DFT-PBEsol run on Pd7ZnSb2As2 (space group C2/m, no. 12), point defect In_{Zn}, 1 in every 4 substituted finished: energy of substitution = -0.56 eV
DFT (LDA) run on TiAlN2 (space group I-42d, no. 122), point defect Zn_{Al}, 1 in every 8 substituted finished: energy of substitution = 1.63 eV
optB88-vdW run on AuCu I, point defect Sc_{Cu}, 1 in every 16 substituted (remark: doubtful: it includes the strain energy of another functional's geometry) finished: energy of substitution = -1.86 eV
DFT-r2SCAN run on La2IrGe3 (space group Fmmm, no. 69), point defect Fe_{Ir}, 1 in every 4 substituted finished: energy of substitution = 1.60 eV
DFT-HSE06 run on Sc2TiRu3Si3 (space group Cm, no. 8), point defect As_{Si} (next to 3 Ru, 4 Sc and 2 Ti), 1 in every 9 substituted finished: energy of substitution = -0.24 eV
DFT-HSE06 run on Nb9Mo7 (space group Pm-3m, no. 221), point defect W_{Nb} (next to 8 Nb), 1 in every 18 substituted finished: energy of substitution = -0.10 eV
optB88-vdW run on Ba2Zn4Ga3Ge (space group C222, no. 21), point defect Hg_{Ga} (5-fold site), 1 in every 9 substituted (remark: doubtful: it includes the strain energy of another functional's geometry) finished: energy of substitution = 0.19 eV
DFT-r2SCAN run on CaY2Se4 (space group Imma), Bi substituting for Se (4-fold site), 1 in 32 finished: energy of substitution = 3.55 eV
DFT (LDA) run on ordered Cd0.25Zn0.75O (space group P21, no. 4), point defect As_{O} (site 1 of 4), 1 in every 16 substituted (remark: doubtful: it includes the strain energy of another functional's geometry) finished: energy of substitution = 5.72 eV
DFT-r2SCAN run on InAl5P4Sb2 (space group P1), Si substituting for P (site 2 of 4), 1 in 12 finished: energy of substitution = 1.82 eV
DFT-HSE06 run on Sr2Au4AgGa3 (space group C222, no. 21), point defect Zn_{Ga} (4-fold site), 1 in every 9 substituted (remark: doubtful: it includes the strain energy of another functional's geometry) finished: energy of substitution = 0.20 eV
DFT-r2SCAN run on Y4AgIn (space group P4/mmm), Cu substituting for Ag, 1 in 4 finished: energy of substitution = 0.28 eV
DFT-HSE06 run on Ca3In12Sn (space group P4/mmm, no. 123), point defect Pb_{In} (site 3 of 5), 1 in every 24 substituted finished: energy of substitution = 0.00 eV
OFR2 run on Au4Sn2Sb (space group P21/m, no. 11), point defect Ga_{Au} (7-fold site), 1 in every 16 substituted (remark: doubtful: it includes the strain energy of another functional's geometry) finished: energy of substitution = 0.31 eV
r²SCAN+rVV10+SOC run on perovskite zinc metagermanate (space group Pnma, no. 62), point defect Pd_{Ge}, 1 in every 8 substituted finished: energy of substitution = 4.23 eV
SevenNet-0 (machine-learned potential) run on beta-MoGe2 (space group I4/mmm), As substituting for Ge, 1 in 18 finished: energy of substitution = 0.04 eV